DFT results

Task: estimate the r²SCAN result for dissolved Rh in MoP (P-6m2) (rich limits set by the pure elements or spontaneous vacancies, ignoring other compounds) (remark: this method missed its lab check; this route is in doubt).
Answer: equilibrium Ea for P-vacancy-assisted diffusion from the ground-state site, Mo-rich 4.42 eV and activation energy for P-vacancy-mediated diffusion at equilibrium under P-rich conditions, referenced to the most stable site 8.65 eV